Calculated properties

crystal  case  method  remark  bond dissociation energy at 0 K [eV]
splitting of a free GeCl2Br2 molecule into neutral GeClBr2 and Cl fragments  -  B2GP-PLYP-D3(BJ)//ωB97X-D3(BJ)  not checked against measurements  3.66
splitting of a free RuCl2(NH2) molecule into neutral RuCl(NH2) and Cl fragments  -  ωB97M-V//ωB97X-D3(BJ)  not checked against measurements  3.08
the gas-phase dissociation ZrCl3(NC4H8) → ZrCl2(NC4H8) + Cl  ligand: pyrrolidino  ωB97M-V//ωB97X-D3(BJ)  not checked against measurements  5.01
gas-phase dissociation Hf(CH2tBu)Cl3 → Hf(CH2tBu)Cl2 + Cl  -  B2GP-PLYP-D3(BJ)//ωB97X-D3(BJ)  not checked against measurements  5.44
the gas-phase dissociation Si(NHtBu) → Si + NHtBu  -  PBE0-D3(BJ)//ωB97X-D3(BJ)  not checked against measurements  4.14
gas-phase dissociation GeHMe → GeMe + H  -  PBE0-D3(BJ)//ωB97X-D3(BJ)  not checked against measurements  2.79
splitting of a free AlF(NH2) molecule into neutral Al(NH2) and F fragments  -  B2GP-PLYP-D3(BJ)//ωB97X-D3(BJ)  not checked against measurements  4.94
the gas-phase dissociation Sc(MeCp) → Sc + MeCp  -  CCSD(T)//ωB97X-D3(BJ)  not checked against measurements  3.54